- AcCuAsH [P3m1]: r2SCAN As-site V_zz -7.15 ×10²¹ V/m², η_Q(As) 0.00, modulus of the arsenic nuclear quadrupole coupling e²Qq/h 53.8 MHz, highest pure quadrupole resonance frequency of arsenic 26.9 MHz, H-site V_zz 0.075 ×10²¹ V/m², η_Q(H) 0.00